Simulation summary

| Compound | System | Theory | Remark | Standard Gibbs energy change at 25 °C [kJ/mol] |
|---|---|---|---|---|
| aqueous conversion of [Cd(HO2)2(H2O)4] (octahedral, singlet, ligand bound by 2 O, protonated at O ×2) to [Cd(HO2)(H2O2)(OH)(H2O)2] (square pyramidal, singlet, ligand bound by 1 O and 1 OH, protonated at O ×2 and coordinated O) | balanced by liquid water; ligand, in any protonation state: peroxide | r2SCAN-D4/SMD//B3LYP-D4 with no outer waters | not checked against measurements | -3.4 |
| aqueous conversion of [Co(C2H3O2)2(H2O)4] (octahedral, quartet, ligand bound by 2 carboxyl O) to [Co(C2H3O2)2(H2O)2] (octahedral, quartet, ligand bound by 4 carboxyl O) | balanced by liquid water; ligand, in any protonation state: acetate | r2SCAN-D4/SMD//B3LYP-D4 with no outer waters | not checked against measurements | -2.4 |
| aqueous conversion of [Fe(C2H6O2)(H2O)4]³⁺ (octahedral, sextet, ligand bound by 2 alcohol OH, protonated at coordinated alcohol O ×2) to [Fe(C2H6O2)(H2O)5]³⁺ (octahedral, sextet, ligand bound by 1 alcohol OH, protonated at alcohol O and coordinated alcohol O) | balanced by liquid water; ligand, in any protonation state: ethylene glycol | PBE0-D3(BJ)/SMD//B3LYP-D4 with no outer waters | not checked against measurements | -0.8 |
| aqueous conversion of [Ti(C2H7O7P2)(OH)(H2O)3]²⁺ (octahedral, singlet, ligand bound by 2 phosphoryl O, protonated at alcohol O and phosphoryl O ×3) to [Ti(C2H8O7P2)(OH)2(H2O)2]²⁺ (octahedral, singlet, ligand bound by 2 phosphoryl O, protonated at alcohol O and phosphoryl O ×4) | balanced by liquid water; ligand, in any protonation state: 1-hydroxyethane-1,1-diphosphonate | ωB97M-V/SMD//B3LYP-D4 with no outer waters | not checked against measurements | 9.1 |
| aqueous conversion of [TiF(H2O)5]²⁺ (octahedral, doublet) to [TiF(H2O)6]²⁺ (pentagonal bipyramidal, doublet) | stoichiometry completed with H₂O(l) | PBE0-D3(BJ)/SMD//B3LYP-D4 with no outer waters | not checked against measurements | 34.7 |
| aqueous conversion of [SrCl(H2O)7]⁺ (square antiprismatic, singlet) to [SrCl(H2O)6]⁺ (pentagonal bipyramidal, singlet) | stoichiometry completed with H₂O(l) | r2SCAN-D4/SMD//B3LYP-D4 with no outer waters | not checked against measurements | 2.6 |
| aqueous conversion of [Cd(C2H4O7P2)(H2O)4]²⁻ (distorted octahedral, singlet, ligand bound by 2 phosphoryl O, protonated at alcohol O) to [Cd(C2H4O7P2)(H2O)3]²⁻ (trigonal bipyramidal, singlet, ligand bound by 2 phosphoryl O, protonated at alcohol O) | balanced by liquid water; ligand, in any protonation state: 1-hydroxyethane-1,1-diphosphonate | r2SCAN-D4/SMD//B3LYP-D4 with no outer waters | not checked against measurements | 5.6 |
| the aqueous conversion of [V(H2O)6]³⁺ (octahedral, triplet) to [V(H2O)7]³⁺ (capped octahedral, triplet) | balanced by liquid water | ωB97M-V/SMD//B3LYP-D4 with no outer waters | not checked against measurements | 31.0 |